{"formula": "α-cristobalite SiO2(101) with a single-silanol density of 4.9 nm⁻²", "case": "band of the bend of CH bonded to two C and Ru (the lower in wavenumber of 2 such; one mode per cell) at the reacting site after the step O-H* + Ru(EtCp)(dmpd) → O-Ru(dmpd)* + EtCpH (dmpd = 2,4-dimethylpentadienyl), 1.6 nm² cell", "xc": "rev-vdW-DF2", "remark": "such values missed their lab check in r2SCAN+rVV10; the product may have lower forms", "ω_harm [1/cm]": 903}
{"formula": "ferroelectric orthorhombic HfO2", "case": "F replacing O complexed with Si replacing Hf, charge +1, at a 3-fold site of O, C1 symmetry, local vibrational mode: the 2nd highest of 3, mainly a stretch of O-Si", "xc": "HSE06 at r2SCAN's lattice", "remark": "its lab check passed, but had no case like this", "harmonic vibrational wavenumber [1/cm]": 933}
{"formula": "β-Si3N4(0001) with 6.0 NH2 and 6.0 NH per nm²", "case": "loss peak (mostly the N-H stretch of weakly hydrogen-bonded NH bonded to two Si) in the infrared difference spectrum (after less before, reacting groups only, field normal to the surface, 20 cm-1 line width) of the step N-H* + SiHCl3 → N-SiHCl2* + HCl, 1.5 nm² cell", "xc": "r2SCAN+rVV10", "remark": "such values missed their lab check in r2SCAN+rVV10; the product may have lower forms", "ω_harm [1/cm]": 3395}
{"formula": "otherwise H-passivated (110) surface of Si", "case": "band of the wag of BH2 bonded to Ge (one mode per cell) at the reacting site after the step BH3(g) → BH2* + H* (at two bonded surface atoms (bare Ge and bare Ge)), 1.3 nm² cell", "xc": "rev-vdW-DF2", "remark": "the product may have lower forms", "ω_harm [1/cm]": 826}